According to r2SCAN meta-GGA, VHf2NbC4 (Pmmm) (-1% (001) biaxial strain) has a longest distance from V to its first shell of neighbours of 2.217 Å and a strain normal to the (001) plane of 0.542 %.
At the DFT (PBEsol) level, Ti3VO8 (Cmmm) shows a longest distance from V to its first shell of neighbours of 1.939 Å.